DFT results

an intermediate of the gas-phase ligand exchange AlH(CH3)2 + Al(N(CH3)2)3 → Al(N(CH3)2)(CH3)2 + AlH(N(CH3)2)2, singlet, with both the old and the new bonds by PW6B95-D3(BJ)//ωB97X-D3(BJ) (remark: not checked against measurements) => enthalpy at 298 K relative to the separated reactants -174.1 kJ/mol
CuBe [Pm-3m], in shear on (112) along [-1-11], other stresses relaxed by RPBE => true shear stress (at 1.4% shear strain) 0.50 GPa, true shear stress (at 3.5% shear strain) 1.24 GPa, true shear stress (at 7% shear strain) 2.20 GPa, true shear stress (at 10.5% shear strain) 2.75 GPa, true shear stress (at 12.2% shear strain) 2.85 GPa, true shear stress (at 14% shear strain) 3.00 GPa
first transition state in the aqueous cleavage of the Ti-N bond of TiF3-NH2 (a cluster model of the oxidised surface of a nitride of Ti) by H3PO4, 3 further explicit waters, etchant at 1 mol/L, a path on which the metal first binds the new group; at this point: Ti-O forms by ωB97M-V/SMD//B3LYP-D4 => Ti-N Wiberg bond order (bond to the leaving group) 0.43, intrinsic atomic orbital charge on the central Ti 1.64 e, intrinsic atomic orbital charge on the leaving N -0.78 e
zinc-blende InP [F-43m], P on In's site next to interstitial H, charge +1, atom: In with 4 P at 2.54 to 2.65 Å, 4.1 Å from the defect by HSE06 ΔSCF on r2SCAN geometries (remark: such values missed their lab check, which had only other elements; one k-point can split like atoms by about 0.3 eV) => core-level In 3d binding-energy shift (relative to the perfect crystal) 0.37 eV
a-InGaZnO4 obtained at a quenching rate of 3 K ps⁻¹, Zn atom (bonded to 4 O; 2.89 Å from the defect) at an O vacancy with one H 2.9 Å away (charge -1; as H on metal; the missing O was bonded to 3 In; the metals nearest to the vacant site are In at 1.9 Å, In at 1.9 Å, In at 2.0 Å, Zn at 2.9 Å and Ga at 3.5 Å) by r2SCAN (remark: such values missed their lab check; a learned potential made the glass; metals trap two of the electrons, and in HSE06 such forms are almost never as stable as charge +1; includes a lasting rearrangement of the glass) => quadrupole coupling C_Q of ⁶⁷Zn 18.9 MHz, field-gradient asymmetry η 0.73
ZB GaAs, O–O defect pair (OAs–OAs), charge +2, C2v symmetry, local vibrational mode: the 3rd highest of 6, shared by the defect's O and O by RPBE at r2SCAN's lattice => harmonic wavenumber (64-site cell, one k-point) 385 cm-1
amorphous phase of In-Ga-Zn-O with 4:1:1 cation stoichiometry, Ga atom (bonded to 4 O at 1.79 to 1.89 Å), defect-free, quenched sample 6 by HSE06 on r2SCAN geometries (remark: such values missed their lab check; a learned potential made the glass) => quadrupole coupling C_Q of ⁷¹Ga 22.2 MHz
As2Se3 with an amorphous structure, reaction As-Se + NH3 → As-NH2 + H-Se of one molecule with one As-Se bond, lowest found in a search over such bonds by rev-vdW-DF2 on r2SCAN+rVV10 geometries (remark: the same calculation in r2SCAN+rVV10 missed its lab check on reaction energies; a learned potential made the glass) => reaction energy (from the free gas and the empty glass, negative if favourable) 0.47 eV